DFT results

Compound, Space group, Case, Method, Electronic DOS in a window of about ±0.4 eV centered on the Fermi energy [states/eV per atom]
Hf3Ti2TaN6, C2/m, -, r2SCAN+SOC, 0.376
Zr4CoP, P4/mcc, "Al_Co, 1/4 substitution", r2SCAN meta-GGA, 0.911